Calculated properties

Within r2SCAN meta-GGA, Si-doped Σ3 (111)[1-10] symmetric tilt grain boundary of fcc Cu (most stable site, solute coverage of 1 atom per 0.66 nm²) is found to have a minimum Si-Cu distance from the solute of 2.51 angstrom, a net atomic charge of the Si solute (Bader) of 0.09 e and an atomic volume of the Si solute (Voronoi) of 11.3 Å^3.